Simulation summary

non-crystalline Al2O3 with 7.2 surface OH groups per square nanometer, reaction O-H* + MoO2Cl2 → O-MoO2Cl* + HCl at a full inhibitor layer of ethanethiol (bound by EtSH + OH* → C2H5S* + H2O; 4.5 per nm²), less one molecule per cell,, simulation cell cross-section 1.11 nm²; optB88-vdW//r2SCAN+rVV10 (remark: not checked against measurements; one patch of a glass that a learned potential made; the slab has a lower form); transition-state energy relative to the separated reactants -0.57 eV; activation barrier relative to the adsorbed state 0.57 eV; ΔE, separated reactants → adsorbed products -0.85 eV; overall energy change of reaction from isolated reactants to isolated products -0.60 eV
wz-Al0.83Sc0.17N containing compensating V_cation (2.08% of cation sites) and V_N (2.08% of N sites), cell relaxed to zero stress, single Al39Sc8N47 SQS, all units switched together via the layered hexagonal phase; DFT-PBEsol; ½ΔP on switching, c-axis component 114.0 μC/cm2
reaction Ir(MeCp)(chd)* → Ir(cyclo[CH2CHCHCHCHCH])(MeCp)* + H* on Ir(111), chd: 1,3-cyclohexadiene; rev-vdW-DF2 (remark: this method puts whole depositions too far uphill); energy change of the surface reaction, each species adsorbed on its own -2.83 eV
clean Mo(110), surface Mo atom (bonded to 10 Mo, and to N of the adsorbate; 0.1 Å above the adsorbate-free surface's top heavy atom) beside the adsorbed product of the step NH3 → NH2* + H* (NH3 dissociates at a bond to H), adsorbed at a surface density of 0.89 × 10¹⁴ per cm²; RPBE ΔSCF on r2SCAN+rVV10 geometries (remark: the product may have lower forms); Mo 3d5/2 core-level binding energy relative to E_F (calibrated against one experimental peak) 227.80 eV; binding energy offset of the molybdenum 3d5/2 photoemission peak from the substrate's own peak -0.09 eV
rock-salt YBi [Fm-3m]; DFT-PBEsol (remark: without dispersion, so weakly bound layers or chains may lie too far apart); lattice constant a 6.239 Å [lab value: a = 6.256 Å (NaCl type)]
amorphous In-Ga-Zn oxide (In:Ga:Zn = 4:2:3), interstitial H (charge 0; as H on metal; nearest metals Zn at 1.8 Å, In at 2.0 Å, Zn at 3.1 Å, In at 3.1 Å and Zn at 3.1 Å); LAK on r2SCAN geometries (remark: not checked against measurements; a learned potential made the glass; the structure isn't a minimum in HSE06; this form is never the stable one in HSE06); square root of the second central moment of the full EPR spectrum due to In, Ga and H hyperfine interactions 15.7 mT; RMS field spread σ_B of the whole In, Ga and H EPR hyperfine pattern about its center of gravity (largest single-nucleus contribution excluded) 12.0 mT; normalized participation ratio of the spin density (~170-atom cell) 0.045
antipolar orthorhombic Pbca ZrO2 with a titanium cation fraction of 6.25%, Zr30Ti2O64 SQS supercell, one configuration, matched to the polar phase's (001) plane at -3% biaxial strain, own lowest-energy orientation; DFT (LDA) (remark: not checked against measurements); smallest pseudocubic lattice constant 4.845 Å; pseudocubic lattice parameter b_pc, with a_pc ≤ b_pc ≤ c_pc 5.045 Å; long-axis lattice parameter of the pseudocubic cell 5.235 Å
neutral Pd atom interacting with a second neutral Pd atom in vacuum, lowest-energy state found, ratio of the interatomic potential to the unscreened nuclear repulsion; scalar-relativistic r2SCAN (remark: not checked against measurements); V(r)/[Z₁Z₂e²/(4πε₀r)] at a separation of 0.35 Å 0.0961; V(r)/[Z₁Z₂e²/(4πε₀r)] at a separation of 0.4 Å 0.0753; V(r)/[Z₁Z₂e²/(4πε₀r)] at a separation of 0.45 Å 0.0605; V(r)/[Z₁Z₂e²/(4πε₀r)] at a separation of 0.5 Å 0.0497; V(r)/[Z₁Z₂e²/(4πε₀r)] at a separation of 0.6 Å 0.0340; V(r)/[Z₁Z₂e²/(4πε₀r)] at a separation of 0.7 Å 0.0228
reaction Si2Cl6* → 2 SiCl3* on Si-terminated NbSi2(10-12) precovered with 3.9 CH3O per nm², cell cross-section 1.53 nm^2; r2SCAN+rVV10//rev-vdW-DF2 (remark: the same calculation in rev-vdW-DF2 missed its lab check on clean surfaces' barriers; the surface itself rearranges; the layer rearranges into a higher form than its reference, and a lower one may exist; the clean surface's value is doubtful; only an estimate, as no saddle converged; it binds differently on the clean surface); transition-state energy relative to that on the clean surface, both referenced to the gas phase 0.46 eV
amorphous Si3N4 with surface densities of 4.3 NH2 and 4.3 NH per nm², reaction N-H* + Ru(EtCp)2 → N-Ru(EtCp)* + EtCpH (Ru(EtCp)2 = bis(ethylcyclopentadienyl)ruthenium) at a full inhibitor layer of 1,2,4-triazole (bound by triazole + NH2* → C2H2N3* + NH3; 3.4 per nm²), less one molecule per cell,, 1.16 nm² surface unit cell, gas-phase pressure of 10 Pa; transition-state theory on r2SCAN+rVV10 (remark: not checked against measurements; its edge-sharing tetrahedra may be unusually reactive; one patch of a glass that a learned potential made; the slab has a lower form; with estimated vibrations); Arrhenius activation energy for reaction from the adsorbed state (250 °C) 3.05 eV; log₁₀ of the Arrhenius prefactor for the surface reaction starting from the adsorbed state, in s⁻¹, at 250 °C 12.9; lg(k/s⁻¹) for the reaction starting from the adsorbed state, 250 °C -16.4; log k_b (base 10, backward reaction, s⁻¹) at 250 °C 5.3; Arrhenius activation energy for desorption of the gaseous product at 250 °C 0.77 eV; log10 A (s⁻¹) for desorption of the gaseous product at 250 °C 18.4
dissociative electron attachment to gas-phase AlH3(THF) yielding AlH3⁻ and tetrahydrofuran, thf: tetrahydrofuran; B2GP-PLYP-D3(BJ)//ωB97X-D3(BJ) (remark: not checked against measurements); thermodynamic energy threshold E_thr at 0 K 0.79 eV
low quartz (SiO2), N in an interstitial position (N_{i}), N↑ − N↓ equivalent to 1 μB at q = 0 and 0 μB at q = -1; DFT-HSE06; (0/−) defect level above the top of the valence band 4.88 eV; (0/−) defect level below the bottom of the conduction band 2.95 eV
melt-quenched amorphous InGaZnO4 (quench rate 270 K/ps), O atom (neighbours In at 2.05 Å (which has 5 O), In at 2.08 Å (6 O), In at 2.12 Å (6 O); 3.73 Å from the defect) at an O vacancy (charge 0; the missing O was bonded to 2 In and 1 Ga; nearest metals Ga at 1.1 Å, In at 2.0 Å, In at 3.0 Å, Zn at 3.2 Å and In at 3.6 Å); DFT-r2SCAN (remark: not checked against measurements; a learned potential made the glass; includes a lasting rearrangement of the glass; with the core hole its sign may differ); initial-state O 1s binding energy relative to the average for oxygen in the defect-free film -0.50 eV; change in the atom's initial-state O 1s binding energy on introducing the defect -1.13 eV
bond-breaking step that turns adsorbed CH3NH2 into adsorbed CH2NH2 plus hydrogen adatom on N/Ti-terminated TiN(100); r2SCAN+rVV10//rev-vdW-DF2 (remark: not checked against measurements); energy change of the surface reaction, each species adsorbed on its own 0.87 eV
perovskite SrTiO3 with 4 Ba for Sr in 8 formula units, one quasi-random cell, (001) film at +2% biaxial strain, space group Ama2; r2SCAN+rVV10 (remark: not checked against measurements; for one orientation of the dopants); effective coordination number (ECN) of barium 11.8; maximum Ba displacement from the ideal position 0.12 Å; mean distance between titanium and its coordinating neighbours 1.940 Å; d_min of Ti bonds 1.848 Å; effective coordination number (ECN) of titanium 5.2; maximum Ti displacement from the ideal position 0.23 Å
gaseous B(NH3), name: ammineboron; CCSD(T)//ωB97X-D3(BJ) (remark: not checked against measurements; the neutral has a lower form); ionization energy without geometry relaxation 5.86 eV; adiabatic ionization energy 5.80 eV; adiabatic electron affinity (AEA) with the anion as a loose complex of fragments 3.66 eV
3C-SiC, Cd atom occupying a C lattice site (Cd_{C}), 1 × 10^20 defects per cm^3, each with charge +1 and 3 unpaired electrons, no phonon scattering by free carriers; PBEsol (partly with r2SCAN force constants) + T-matrix and Boltzmann transport (remark: the same calculation in r2SCAN missed its lab check on dopants that give free carriers; the defect's scattering is probably a little low; leaves out scattering by the defect's spin or reorientation; from a small supercell, whose images affect the defect strongly); mean phonon-defect scattering rate τ⁻¹ at 2 THz from the force-constant perturbation V_K alone 0.37 ns⁻¹; mean phonon-defect scattering rate τ⁻¹ at 3 THz from the force-constant perturbation V_K alone 4.6 ns⁻¹; mean phonon-defect scattering rate τ⁻¹ at 4 THz from the force-constant perturbation V_K alone 210 ns⁻¹; mean phonon-defect scattering rate τ⁻¹ at 6 THz from the force-constant perturbation V_K alone 55 ns⁻¹; mean phonon-defect scattering rate τ⁻¹ at 8 THz from the force-constant perturbation V_K alone 160 ns⁻¹; mean phonon-defect scattering rate τ⁻¹ at 12 THz from the force-constant perturbation V_K alone 140 ns⁻¹
amorphous gallium-zinc oxide (2:1 Ga:Zn), O atom (bonded to 2 Ga and 1 Zn at 1.83 to 1.96 Å), defect-free, melt-quenched sample 1; LAK on r2SCAN geometries (remark: such values missed their lab check; a learned potential made the glass); ¹⁷O quadrupole coupling constant (C_Q) 6.08 MHz
reaction CH3C(CH2)C(CH3)CH3* → dmbd* + H* on Al-terminated RuAl(100), dmbd: 2,3-dimethylbutadiene; harmonic transition-state theory on optB88-vdW//rev-vdW-DF2 (remark: the same calculation in rev-vdW-DF2 missed its lab check on barriers); log10 of the forward rate constant in s⁻¹ at 200 °C 1.0; log10 of the forward rate constant in s⁻¹ at 300 °C 3.0; log10 of the forward rate constant in s⁻¹ at 400 °C 4.5; log10 of the reverse rate constant in s⁻¹ at 300 °C, per site at unit coverages 0.9
dissociation of adsorbed SiHI3 into adsorbed SiHI2 and an adsorbed I atom on Si-terminated MnP-type RhSi(011) (axes b < a < c); harmonic transition-state theory on r2SCAN+rVV10//rev-vdW-DF2 (remark: the same calculation in rev-vdW-DF2 missed its lab check on barriers; no saddle was found on the path); log10 of the reverse rate constant in s⁻¹ at 300 °C, per site at unit coverages -3.4; log₁₀ of the surface reaction probability per collision from the gas phase at 300 °C 0.0
CH2* + O* → CH* + OH* on Ni(111); RPBE//rev-vdW-DF2 (remark: not checked against measurements); energy change of the surface reaction, each species adsorbed on its own -0.15 eV
single Mo atom adsorbed on Cu(100) with 1/4 of the top-layer Cu atoms replaced by Mo; transition-state theory on RPBE with PBEsol's prefactor (remark: not checked against measurements; the program warned about an electronic state; the added element's arrangement is assumed); k_hop per path along the easiest direction (T = 25 °C) 1.8e-06 s⁻¹; k_hop per path along the easiest direction (T = 100 °C) 0.0094 s⁻¹; k_hop per path along the easiest direction (T = 250 °C) 170 s⁻¹; k_hop per path along the easiest direction (T = 400 °C) 38000 s⁻¹
CCHCHCCCHO* + O* → CCHCHCCCO* + OH* on Rh(211); rev-vdW-DF2; C-H bond length in the transition state (breaking bond) 1.47 Å; TS H···O distance (bond formation) 1.16 Å; absolute value of the transition-state imaginary frequency, frozen slab 1173 cm⁻¹; net atomic Bader charges summed over the adsorbate in the transition state -1.49 e; zero-point energy correction to the forward activation energy -0.19 eV
the reaction cyclo[C(CC)CCHCHCH]* → cyclo[CCCHCHCH]* + C2* on Al/Ir-terminated IrAl(110); optB88-vdW//rev-vdW-DF2 (remark: the same calculation in rev-vdW-DF2 missed its lab check; a much lower path may exist); barrier height from the adsorbed reactant to the transition state 1.62 eV